Calculated properties

1. Gd2HfO5 (space group Cmcm, no. 63): DFT-r2SCAN net magnetization 0.00 μ_B/atom
2. Na2CrH2F8 (space group C2/m, no. 12): r2SCAN+U Na rms displacement from equilibrium along a, ⟨u_a²⟩^(1/2), at 298 K 0.124 Å, root mean square displacement (RMSD) of Na along the crystallographic b axis at 298 K 0.132 Å, u_rms of Na along c at 298 K 0.131 Å, Cr rms displacement from equilibrium along a, ⟨u_a²⟩^(1/2), at 298 K 0.095 Å, root mean square displacement (RMSD) of Cr along the crystallographic b axis at 298 K 0.098 Å, u_rms of Cr along c at 298 K 0.091 Å
3. BiSb3Te6 (space group Cm), electrons: HSE06+SOC (PF/τ)_max (600 K, abs(S) ≥ 100 μV/K) 11 ×10¹⁰ W/(m K² s), (PF/τ)_max (900 K, abs(S) ≥ 100 μV/K) 16 ×10¹⁰ W/(m K² s)
4. ZrTeO5 (space group C2/c, no. 15), electron transport: r2SCAN+SOC S at carrier concentration 1e+18 cm⁻³ and T = 300 K -427 μV K⁻¹, S at carrier concentration 1e+19 cm⁻³ and T = 300 K -235 μV K⁻¹, S at carrier concentration 1e+20 cm⁻³ and T = 300 K -82 μV K⁻¹
5. AlSbO3 (space group R-3, no. 148): r2SCAN+rVV10 volume per atom 13.9 Å3/atom
6. C4H14F5InN2 (space group Ibam), electrons: HSE06+SOC S at carrier concentration 1e+18 cm⁻³ and T = 600 K -638 μV K⁻¹, S at carrier concentration 1e+19 cm⁻³ and T = 600 K -440 μV K⁻¹, S at carrier concentration 1e+20 cm⁻³ and T = 600 K -246 μV K⁻¹, S at carrier concentration 1e+21 cm⁻³ and T = 600 K -80 μV K⁻¹
7. AgPdRhO4 (space group Imma, no. 74): r2SCAN+SOC (remark: The undoped crystal's own electrons and holes change the coefficient by 10 μV/K or more up to 10¹⁸ per cm³ at 300 K, up to 10²⁰ at 600 K and up to 10²¹ at 900 K, and the second set's often at heavier doping and lower temperature too. Those values, of which some even have their sign reversed, hang on the gap, and on giving electrons and holes the same relaxation time. r2SCAN usually makes a gap too narrow. HSE06 gives these bands a gap of 1.21 eV) intrinsic S at T = 300 K (DOS scattering model) -444 μV K⁻¹, intrinsic S at T = 600 K (DOS scattering model) -229 μV K⁻¹, intrinsic S at T = 900 K (DOS scattering model) -160 μV K⁻¹
8. AgAuS4 (space group P2/c): DFT-r2SCAN ν of the strongest IR band 328 cm^-1, maximum IR mode intensity 86.5 km/mol, total IR intensity 440 km/mol, frequency of the highest polar LO mode 480 cm^-1
9. CuAlTeS (space group Cc): DFT-r2SCAN Te rms displacement from equilibrium along a, ⟨u_a²⟩^(1/2), at 298 K 0.090 Å, root mean square displacement (RMSD) of Te along the crystallographic b axis at 298 K 0.092 Å, u_rms of Te along c at 298 K 0.095 Å, S rms displacement from equilibrium along a, ⟨u_a²⟩^(1/2), at 298 K 0.092 Å, root mean square displacement (RMSD) of S along the crystallographic b axis at 298 K 0.094 Å, u_rms of S along c at 298 K 0.089 Å
10. Pd5InAs (space group P4/mmm, no. 123): DFT-r2SCAN a-axis resistivity at 300 K 15 micro-ohm cm, resistivity ρc at T = 300 K 9.8 micro-ohm cm
11. La4N2Te3 (space group C2/m, no. 12), calculated at 300 K: r2SCAN+rVV10 lattice thermal conductivity κL of an individual 100 nm crystallite along the a axis 0.86 W/(m K), phonon thermal conductivity in the b direction inside one 100 nm grain 2.7 W/(m K), c-axis κph within one 100 nm crystallite 1.1 W/(m K)
12. In2TeSe (space group P-6m2): r2SCAN+rVV10 rms atomic displacement of indium per Cartesian direction at 298 K 0.131 Å, rms atomic displacement of tellurium per Cartesian direction at 298 K 0.129 Å, rms atomic displacement of selenium per Cartesian direction at 298 K 0.122 Å
13. Ba3CrNb2O9 (space group P-3m1, no. 164), calculated at 600 K: r2SCAN+U frequency ω at which the normalized cumulative κL reaches 50% 65 cm^-1, frequency ω at which the normalized cumulative κL reaches 90% 292 cm^-1
14. Sc2Se3 (space group P2_1/m, no. 11), calculated at 600 K: r2SCAN+rVV10 lattice thermal conductivity (κl) along [100] 1.6 W/(m K), κL along b 2.9 W/(m K), lattice thermal conductivity along the c axis 1.5 W/(m K)
15. Sr4CoSbO8 (space group Cmmm): r2SCAN+U calculated smallest valence-to-conduction band separation at the same k-point 1.88 eV, bandgap calculated with spin–orbit coupling (SOC) 1.81 eV
16. rhombohedral LaGaO3 (space group R-3c, no. 167), XPS La 3d5/2 signal: DFT-HSE06 binding energy EB (E_VBM = 0) 827.34 eV
17. Li4IrO5 (space group P-1, no. 2): DFT-r2SCAN magnitude of ms(Ir) with SOC 1.00 μ_B
18. TlGaSe2 (space group I4/mcm, no. 140), electron transport: HSE06+SOC highest power factor normalised by the relaxation time at 300 K 2.8 ×10¹⁰ W/(m K² s), highest power factor normalised by the relaxation time at 600 K 10 ×10¹⁰ W/(m K² s), highest power factor normalised by the relaxation time at 900 K 20 ×10¹⁰ W/(m K² s)
19. CaTaSbO6 (space group P-31c), at 300 K: DFT-r2SCAN cubic-to-harmonic force ratio in percent at classical thermal displacements 14, Γ_4ph as a percentage of Γ_total for heat-carrying phonons 5, wave-like tunneling share of κL in percent 5
20. AgGaAl4S8 (space group P-42m, no. 111): DFT-r2SCAN (remark: signs depend on the cell's orientation) piezoelectric stress coefficient e14 -0.12 C/m², piezoelectric stress coefficient e36 -0.17 C/m²
21. CuCoOS (space group P2_1/m, no. 11): DFT-r2SCAN (remark: has imaginary modes) largest imaginary phonon frequency -87 cm^-1, frequency of the highest phonon mode 686 cm^-1
22. BiIn2TaO8 (space group Cmmm, no. 65), calculated at 600 K: DFT-r2SCAN lattice thermal conductivity κL of an individual 100 nm crystallite along the a axis 4.3 W/(m K), phonon thermal conductivity in the b direction inside one 100 nm grain 3.1 W/(m K), c-axis κph within one 100 nm crystallite 5.6 W/(m K)
23. TiW7 (space group Im-3m): DFT-r2SCAN calculated VBM–CBM gap 0.00 eV
24. ordered MoSe1.5S0.5 (space group P3m1, no. 156), free holes: r2SCAN+SOC (remark: The undoped crystal's own electrons and holes change the coefficient by 10 μV/K or more up to 10¹⁹ per cm³ at 900 K, and the second set's often at heavier doping and lower temperature too. Those values hang on the gap, and on giving electrons and holes the same relaxation time. r2SCAN usually makes a gap too narrow. HSE06 gives these bands a gap of 1.19 eV) (PF/τ)_max (600 K, abs(S) ≥ 100 μV/K) 10 ×10¹⁰ W/(m K² s)